Calculated properties

crystal	space group	case	functional	result
rhombohedral HTaO3	R-3c	-	MACE-MPA-0 (machine-learned potential)	largest normal-mode wavenumber at the simulation cell's Brillouin-zone center 1271 1/cm
AgTaO3	R-3c	-	PBEsol	largest normal-mode wavenumber at the simulation cell's Brillouin-zone center 903.4 1/cm
rhombohedral Li2SbAsO6	R-3	R-3 order with 100% unlike pairs	SevenNet-l3i5 (machine-learned potential)	largest normal-mode wavenumber at the simulation cell's Brillouin-zone center 690.4 1/cm; energy per atom referenced to the R3 atomic arrangement 0.126 meV/atom
rhombohedral Bi	R-3m	-	PBE	largest normal-mode wavenumber at the simulation cell's Brillouin-zone center 100.9 1/cm
Sr2TiRuO6	P4/mcc	-	MACE-MPA-0 (machine-learned potential)	largest normal-mode wavenumber at the simulation cell's Brillouin-zone center 741.8 1/cm; energy per atom referenced to the I4/m atomic arrangement 9.983 meV/atom
orthorhombic AgHgS	Cmcm	-	AM05	largest normal-mode wavenumber at the simulation cell's Brillouin-zone center 312.0 1/cm
tetragonal ordered SrZr0.5Ti0.5O3	P4/mbm	-	SevenNet-0 (machine-learned potential)	largest normal-mode wavenumber at the simulation cell's Brillouin-zone center 785.8 1/cm; energy per atom referenced to the I4/m atomic arrangement 0.697 meV/atom
cubic MnAu	Pm-3m	on the lattice of MnZn	SevenNet-0 (machine-learned potential)	largest normal-mode wavenumber at the simulation cell's Brillouin-zone center 243.4 1/cm